DFT results

- RhCl + F channel of gas-phase RhFCl dissociation: PBE0-D3(BJ)//ωB97X-D3(BJ) (remark: not checked against measurements) bond dissociation energy at 0 K 3.95 eV
- B–O bond cleavage in adsorbed BO on Rh(111), leaving B* and O*: harmonic transition-state theory on RPBE//rev-vdW-DF2 log10(kf/s⁻¹) at 200 °C -15.2, log10(kf/s⁻¹) at 300 °C -10.5, log10(kf/s⁻¹) at 400 °C -7.3, log10 of the site-normalized backward rate constant in s⁻¹ at unit coverages, 300 °C 3.0
- Ta2N (space group P-3m1), randomly placed Ta vacancies, 3.0 per 100 lattice sites, or 5% of the Ta sites: DFT (PBEsol) D_calc 15.2 g/cm³, relative volume difference from the pristine crystal with the same number of sites (uncertain by 0.5 percentage points or more) -1.0 %
- gaseous Ru(OH)3, name: trihydroxoruthenium: binary-encounter-Bethe (BEB) theory on Hartree-Fock orbitals with an ωB97M-V threshold (remark: not checked against measurements; Hartree-Fock's electronic state may differ from DFT's) total cross section for ionization by electron impact at 10 eV 0.0584 Å², total cross section for ionization by electron impact at 12 eV 0.187 Å², total cross section for ionization by electron impact at 15 eV 0.838 Å², total cross section for ionization by electron impact at 20 eV 2.65 Å², total cross section for ionization by electron impact at 30 eV 5.72 Å², total cross section for ionization by electron impact at 50 eV 8.59 Å²
- reaction Ta(N(CH3)2)3(NH2)* → Ta(N(CH3)2)3* + NH2* on N-terminated ε-TaN(10-11): RPBE//rev-vdW-DF2 (remark: a much lower path may exist) activation barrier relative to the adsorbed reactant 0.86 eV
- single Cu adatom on Mo(110) with Sn in a quarter of its top layer: DFT (PBEsol) (remark: the same calculation in r2SCAN+rVV10 missed its lab check on metal adatoms; the added element's arrangement is assumed) adatom adsorption energy E_ads (gas-phase atom as zero, negative if bound) -3.474 eV
- the aqueous cleavage of the Si-Ge bond of Si(SiH3)2(OH)-GeH3 (a cluster model of SiGe) by OH⁻, 3 further explicit waters, etchant at 1 mol/L, direct path with no adduct: ωB97M-V/SMD//B3LYP-D4 (remark: this method missed its lab check) electronic complexation energy (reactant complex minus separated reactants) -80.3 kJ mol⁻¹, electronic energy of the first transition state relative to the separated reactants (Si-O forms and Si-Ge breaks) -25.2 kJ/mol, electronic energy of the reaction intermediate (bond broken, new group bound to the centre) relative to the isolated reactants -89.4 kJ mol⁻¹, electronic energy change from the isolated reactants to transition state 2 (hydrogen transfer) -62.1 kJ mol⁻¹, electronic energy change from the isolated reactants to the product complex -140.0 kJ mol⁻¹
- Rh-rich antiphase boundary formed on (1 1 1) between domains of CsCl-type RhAl displaced by 1/2[1 -1 1]: r2SCAN meta-GGA excess volume per area (against the perfect crystal with as many atoms) 0.20 Å, shortest Al-Al contact 2.70 Å, d_min(Al-Rh) 2.46 Å, shortest Rh-Rh contact 2.76 Å
- N vacancy close to the Si3N4/GaN interface for the two polar orientations of GaN, 1.4 Å into the GaN from interface 1, the Ga face, (0001), of GaN against Si3N4, at a site bonded to 4 Ga: HSE06 hybrid DFT (remark: one site in one model; this method missed its lab check) A_iso(69Ga) of the atom with the highest spin population, q = 0 1156.1 MHz
- wet-etch step in which HF(aq) with HCl(aq) cleaves the Si-Si bond of SiH(SiH3)2-SiH3 (cluster model of Si), 3 further explicit waters, etchant at 1 mol/L, its parts already together, direct path with no adduct: r2SCAN-D4/SMD//B3LYP-D4 (remark: this method missed its lab check; the change with temperature is unreliable) log10 of the per-bond transition state theory rate in s⁻¹ at 80 °C with 1 M preformed etchant complex -7.8
- Si3H8* → SiH3SiH2SiH2* + H* on the Si-terminated NiSi2(111) surface: optB88-vdW//rev-vdW-DF2 (remark: the same calculation in rev-vdW-DF2 missed its lab check) activation barrier relative to the adsorbed reactant 0.82 eV, ETS relative to the gas-phase reactant 0.19 eV
- low-density a-InGaZnO4 (ρ = 5.53 g/cm³), In atom (neighbours O at 2.01, 2.02, 2.10 and 2.24 Å; nearest metal Zn at 3.09 Å; 2.17 Å from the defect) at an O vacancy (charge +2; the missing O was bonded to 2 In and 1 Ga; nearest metals In at 2.2 Å, Ga at 2.3 Å, In at 2.4 Å, In at 3.3 Å and Ga at 3.6 Å): r2SCAN ΔSCF (remark: not checked against measurements; a learned potential made the glass; without the cell's charged background, about 0.2 eV higher per unit of positive charge) In 3d BE shift vs. mean In BE of the defect-free film 0.85 eV
- adlayer of ScCp on Sc/Si-terminated ScSi(010) (axes c < a < b), 1.16 nm² cell: optB88-vdW//rev-vdW-DF2 (remark: not checked against measurements; lies above a mixture of thinner and denser layers in rev-vdW-DF2) ΔEf per adsorbate at 1.7 nm^-2 vs. Sc(s), CH4(g), H2(g), mean 3.95 eV, ΔEf per adsorbate at 2.6 nm^-2 vs. Sc(s), CH4(g), H2(g), mean 3.82 eV
- 2H-AlN, vacancy–O defect pair (V_Al–O_N), charge -1, spin 1/2, about C1 symmetry, nucleus: N with 4 Al at 1.88 to 1.90 Å, 2.9 Å from the atom with the most spin: r2SCAN on HSE06 geometries (remark: in a test radical the isotropic part was over 25% off the all-electron value) ¹⁴N Fermi contact hyperfine constant 3.67 MHz, axial part b of the ¹⁴N hyperfine interaction (A∥ = a_iso + 2b) 1.81 MHz
- parallel bilayer of ZrS2 on H-MoTe2 midway between AbA BcA and AbA CaB stacking, sites lettered from the bottom, anions in capitals, strained to a common lattice: HSE06-D3(BJ) on r2SCAN+rVV10 geometries (remark: not checked against measurements) electrostatic potential jump from the vacuum below to the vacuum above -82.3 mV
- the gas-phase ion-pair formation e⁻ + BHFCl → BHCl⁺ + F⁻ + e⁻: B2GP-PLYP-D3(BJ)//ωB97X-D3(BJ) (remark: not checked against measurements) thermodynamic energy threshold E_thr at 0 K 11.33 eV
- a-In–Ga–Zn–O with cation ratio In:Ga:Zn = 4:2:3, In atom (neighbours O at 2.09, 2.12, 2.14, 2.21 and 2.42 Å; nearest metal In at 3.07 Å; 4.55 Å from the defect) at an O vacancy (charge +1; the missing O was bonded to 4 In; nearest metals In at 2.2 Å, In at 2.3 Å, In at 2.4 Å, In at 2.5 Å and In at 3.2 Å): HSE06 on r2SCAN geometries (remark: not checked against measurements; a learned potential made the glass; it may ionize in a larger cell; this method's Ga and In couplings were 30 to 70% too small in two measured radicals; the isotropic part lacks core polarization; this form is never the stable one in HSE06) isotropic hyperfine interaction with the indium-115 nucleus 344 MHz, ¹¹⁵In hyperfine coupling tensor principal component (smallest in magnitude) 341 MHz, principal value of A(¹¹⁵In) with the second-largest magnitude 341 MHz, principal ¹¹⁵In hyperfine coupling constant of greatest magnitude 350 MHz
- isomerization of the cyclic adsorbate cyclo[C(CH)CCHCHCH]* to ring-opened CHCCHCHCHC* on Pt(111): r2SCAN+rVV10//rev-vdW-DF2 (remark: the same calculation in rev-vdW-DF2 missed its lab check) activation barrier relative to the adsorbed reactant 1.03 eV
- amorphous SiO2 with a methylated surface, used as a model of SiOCH, having 2.8 Si-CH3 and 1.4 OH per square nanometer, reaction benzaldehyde → C7H6O(CH3)* (in which the surface's Si-C bond parts, with what it took from the surface in brackets), 1.45 nm² cell, gas at 10 Pa: transition-state theory on HSE06-D3(BJ)//r2SCAN+rVV10 (remark: r2SCAN+rVV10 missed its lab check on sticking probabilities; a lower, reacted state exists; one patch of a glass that a learned potential made; the slab may have a lower form; with estimated vibrations) log10 of the net rate per site in s⁻¹ at 150 °C, ignoring competing reactions -28.5, log10 of the net rate per site in s⁻¹ at 250 °C, ignoring competing reactions -23.3, log10 of the net rate per site in s⁻¹ at 350 °C, ignoring competing reactions -19.8, log10 of the net rate per site in s⁻¹ at 450 °C, ignoring competing reactions -17.2
- amorphous Si2N2O surface terminated with 1.7 NH2, 3.4 OH and 3.4 NH groups per nm², reaction O-H* + SiCl4 → O-SiCl3* + HCl, 1.18 nm² cell, gas at 10 Pa: transition-state theory on ωB97M-V//r2SCAN+rVV10 (remark: r2SCAN+rVV10 missed its lab check on sticking probabilities; its edge-sharing tetrahedra may be unusually reactive; one patch of a glass that a learned potential made; the slab has a lower form; with estimated vibrations) log10 of the net rate per site in s⁻¹ at 150 °C, ignoring competing reactions -1.4, log10 of the net rate per site in s⁻¹ at 250 °C, ignoring competing reactions -1.2, log10 of the net rate per site in s⁻¹ at 350 °C, ignoring competing reactions -1.1, log10 of the net rate per site in s⁻¹ at 450 °C, ignoring competing reactions -1.0
- HfO2 (space group Pca21), N on O's site next to Si on Hf's site, in its lowest form at each charge: HSE06 hybrid DFT (remark: not checked against measurements) lowest principal value of the elastic dipole tensor for q = -1, EF = E_VBM (positive = expansive) -2.8 eV, intermediate principal double-force moment of the defect (elastic dipole, positive = expansive), charge -1, Fermi level at the top of the valence band 5.4 eV, P1 in the -1 charge state for EF = Ev (elastic dipole principal values ordered P1 ≥ P2 ≥ P3, positive for dilatation of the crystal) 12.8 eV
- clean Si(001)-2×1, band of the symmetric C-H stretch of CH3 bonded to Si (one mode per cell) at the reacting site after the step SiH3CH3(g) → SiH2CH3* + H* (at neighbouring atoms of two dimers in one row (bare Si and bare Ge)), 2.4 nm² cell: r2SCAN+rVV10 (remark: the product may have lower forms) band position (harmonic approximation) 3007 cm^-1, anharmonic frequency (Morse estimate) 2878 cm^-1, harmonic wavenumber after deuteration (H → D) 2158 cm^-1
- the gas-phase dissociative ionization e⁻ + Si(nPr)(OMe)2 → Si(nPr)(OMe) + OCH3⁺ (rearranged) + 2 e⁻: r2SCAN-D4//ωB97X-D3(BJ) (remark: not checked against measurements) thermodynamic energy threshold E_thr at 0 K 10.88 eV
- the reactant complex of the gas-phase protolysis BCl3 + CH3CH(CH3)OH → BCl2OCH(CH3)2 + HCl, singlet: ωB97X-D3(BJ) d(H–Cl) for the bond formed by the reaction 2.61 Å, Mayer bond index of the H-Cl bond that the reaction creates 0.02